DFT results

* melt-quenched amorphous Si<sub>0.54</sub>Ba<sub>0.34</sub>P<sub>0.12</sub>O<sub>1.72</sub>: r2SCAN+rVV10 (remark: a learned potential made the glass) mass density 3.724 g/cc, modulus of elasticity 56.5 GPa, average cation coordination number 5.34, average bond length 2.220 Å, formation energy E<sub>f</sub> -3.07 eV/atom
* melt-quenched amorphous Se<sub>0.54</sub>Ag<sub>0.25</sub>Ga<sub>0.21</sub>: r2SCAN+rVV10 (remark: a learned potential made the glass) mass density 5.805 g/cc, modulus of elasticity 36.6 GPa, CN_avg 4.05, average bond length 2.594 Å, formation energy E<sub>f</sub> -0.344 eV/atom
* amorphous Fe67P18B15: DFT (r2SCAN) (remark: a learned potential made the glass) mass density 6.866 g/cc, CN_avg 11.6, average bond length 2.459 Å, formation energy E<sub>f</sub> -0.104 eV/atom
* amorphous Nb57Ti43 oxide: r2SCAN+rVV10 (remark: a learned potential made the glass) mass density 4.171 g/cc, modulus of elasticity 82.9 GPa, average cation coordination number 5.57, average bond length 1.947 Å, formation energy E<sub>f</sub> -3.01 eV/atom
* amorphous Hf78Y22 oxide: r2SCAN+rVV10 (remark: a learned potential made the glass) mass density 8.503 g/cc, modulus of elasticity 134 GPa, average cation coordination number 6.37, average bond length 2.155 Å, formation energy E<sub>f</sub> -3.77 eV/atom
* melt-quenched amorphous indium gallium oxide (In<sub>0.81</sub>Ga<sub>0.19</sub>O<sub>1.5</sub>): r2SCAN+rVV10 (remark: a learned potential made the glass) mass density 6.665 g/cc, modulus of elasticity 109 GPa, average cation coordination number 5.47, average bond length 2.121 Å, formation energy E<sub>f</sub> -1.83 eV/atom
* amorphous Zn31Mg30In29Ga10 oxide: r2SCAN+rVV10 (remark: a learned potential made the glass) mass density 5.375 g/cc, modulus of elasticity 108 GPa, average cation coordination number 4.74, average bond length 2.042 Å, formation energy E<sub>f</sub> -2.03 eV/atom
* melt-quenched amorphous Zr<sub>0.92</sub>La<sub>0.08</sub>O<sub>1.96</sub>: r2SCAN+rVV10 (remark: a learned potential made the glass) mass density 5.525 g/cc, modulus of elasticity 133 GPa, average cation coordination number 6.57, average bond length 2.166 Å, formation energy E<sub>f</sub> -3.67 eV/atom
* melt-quenched amorphous Ta<sub>0.78</sub>La<sub>0.22</sub>O<sub>2.28</sub>: r2SCAN+rVV10 (remark: a learned potential made the glass) mass density 7.350 g/cc, modulus of elasticity 84.9 GPa, average cation coordination number 6.09, average bond length 2.114 Å, formation energy E<sub>f</sub> -3.20 eV/atom
* a-Co-B (20 at.% B, balance Co): DFT (r2SCAN) (remark: a learned potential made the glass) mass density 8.385 g/cc, CN_avg 12.1, average bond length 2.394 Å, formation energy E<sub>f</sub> 0.0409 eV/atom
* melt-quenched amorphous Ti<sub>0.5</sub>Ge<sub>0.41</sub>Ta<sub>0.09</sub>O<sub>2.04</sub>: r2SCAN+rVV10 (remark: a learned potential made the glass) mass density 4.333 g/cc, modulus of elasticity 86.1 GPa, average cation coordination number 4.88, average bond length 1.858 Å, formation energy E<sub>f</sub> -2.62 eV/atom
* amorphous Si51Al38La11 oxynitride with 41% N: r2SCAN+rVV10 (remark: a learned potential made the glass) mass density 3.557 g/cc, modulus of elasticity 164 GPa, average cation coordination number 4.49, average bond length 1.914 Å, formation energy E<sub>f</sub> -2.34 eV/atom